Calculated properties

We ran PBEsol on the band of the symmetric C-H stretch of CH3 bonded to O (3 modes per cell) at the reacting site before the step O-H* + O-Hf(OMe)3* → (O)2Hf(OMe)2* + MeOH (earlier: Hf(OMe)4 monomer binds at O-H and loses OMe as MeOH) on amorphous SiO2 with 4.1 OH per nm² (1.5 nm² cell) (remark: not checked against measurements; one small patch, and a learned potential made the glass) and found that its IR intensity per cell with the field normal to the surface is 110 km/mol.